First-principles data

- RuCrP2 (space group Pmc21), (010) surface, 12.2 Å film: r2SCAN density of states within about 0.2 eV of the Fermi energy 0.894 states/eV per atom